{"formula": "bare, unpassivated (100) TiN", "case": "intact adsorbed PhSH, coverage 0.86 per nm²", "xc": "r2SCAN on r2SCAN+rVV10 geometries", "Φ (with adsorbate) [eV]": 2.47}
{"formula": "bare Ru(0001) slab", "case": "intact adsorbed CO, coverage 0.99 per nm²", "xc": "r2SCAN on r2SCAN+rVV10 geometries", "Φ (with adsorbate) [eV]": 5.27}
{"formula": "bare Mo(110)", "case": "intact adsorbed 1,3-dimethylimidazol-2-ylidene, coverage 0.89 per nm²", "xc": "r2SCAN on r2SCAN+rVV10 geometries", "Φ (with adsorbate) [eV]": 3.44}
{"formula": "pristine CoSi2(111) terminated by a complete Si–Co–Si triple layer", "case": "intact adsorbed SO2, coverage 0.91 per nm²", "xc": "r2SCAN on r2SCAN+rVV10 geometries", "Φ (with adsorbate) [eV]": 5.29}
{"formula": "Ir(111)-(2×2) with 0.25 ML of O in fcc sites", "case": "intact adsorbed Pt(MeCp)Me3, coverage 0.98 per nm²", "xc": "r2SCAN on r2SCAN+rVV10 geometries", "Φ (with adsorbate) [eV]": 4.16}
{"formula": "bare Cu(111) slab", "case": "intact adsorbed SH, coverage 1.14 per nm²", "xc": "r2SCAN on r2SCAN+rVV10 geometries", "Φ (with adsorbate) [eV]": 4.78}
{"formula": "bare, unpassivated (110) RuAl", "case": "reacted tricarbonyl(2,3-dimethylbutadiene)ruthenium (split into C8H10O2Ru (on Al and Ru) and CO (on Ru)), coverage 1.00 per nm²", "xc": "r2SCAN on r2SCAN+rVV10 geometries", "remark": "other products may be lower", "Φ (with adsorbate) [eV]": 4.42}
{"formula": "bare C54-TiSi2(001)", "case": "intact adsorbed N2O, coverage 0.64 per nm²", "xc": "r2SCAN on r2SCAN+rVV10 geometries", "remark": "the thin slab distorts; the surface is metastable, as it has a lower form; at best metastable, as a reacted form is lower", "Φ (with adsorbate) [eV]": 4.06}
{"formula": "bare, unpassivated (110) NiAl", "case": "intact adsorbed HfCl4, coverage 1.08 per nm²", "xc": "r2SCAN on r2SCAN+rVV10 geometries", "Φ (with adsorbate) [eV]": 4.89}
{"formula": "bare Rh(111)", "case": "reacted SOCl2 (split into OS (on Rh) and 2 × Cl (on Rh)), coverage 1.01 per nm²", "xc": "r2SCAN on r2SCAN+rVV10 geometries", "remark": "other products may be lower", "Φ (with adsorbate) [eV]": 5.59}
{"formula": "bare W(110) slab", "case": "intact adsorbed SiMe3(OMe), coverage 0.88 per nm²", "xc": "r2SCAN on r2SCAN+rVV10 geometries", "Φ (with adsorbate) [eV]": 3.60}